Computed values

At the v2-sregTM level, EuIrCuZn (R3m) shows a density of states within about 0.2 eV of the Fermi level of 1.932 states/eV per atom, a mean Fermi velocity of 1.078 10⁵ m/s, a spin polarisation near the Fermi level of 79.00 % and a largest spin moment on one atom of 6.420 μB. According to GGA-PBEsol, BaBiAsO6 (P312) (remark: without LO-TO splitting) has a highest zone-center phonon frequency of 637 cm⁻¹. According to GGA-PBEsol, AlGaSSe2 (Cc) has a formation energy of -0.7 eV per atom. At the r2SCAN+D3(BJ)-ATM level, Sr₃Sc₂O₅S (P4/mmm, No. 123) shows a volume of 16 Å³ per atom. At the SevenNet-0 (machine-learned potential) level, MgRuGa (I4mm, No. 107) shows a bulk modulus of 80 GPa. According to HSE, YNiAuZn (R3m, No. 160) (+2.25% biaxial strain parallel to (0001), zero out-of-plane strain) has a calculated band gap of 0.0 eV. According to DFT-LDA, RbNaZn2P2 (P-3m1) has a calculated smallest direct gap of 0.908 eV. According to HSE06+D3, ordered AuInSe₁.₅S₀.₅ (Pm, No. 6) has a lowest optical phonon at the zone centre (negative if imaginary) of 37.37 cm⁻¹.